Calculations on ordered Mg0.25Cd0.75Se0.25Te0.75 [#156] with PBEsol yield a length of lattice vector a of 4.510 Å, a unit-cell edge length c of 14.74 Å, a volumetric mass density of 5.263 g/cm^3 and a mean nearest-neighbour distance of 2.738 Å. Calculations on Ga2SiO5 [#62] (at a pressure of 9 GPa) with r2SCAN yield a length of lattice vector a of 7.697 Å, a cell parameter along the b axis of 5.892 Å, a unit-cell edge length c of 7.562 Å, a volumetric mass density of 4.794 g/cm^3, a mean nearest-neighbour distance of 1.692 Å and a minimum distance from Si to its nearest neighbors of 1.574 Å.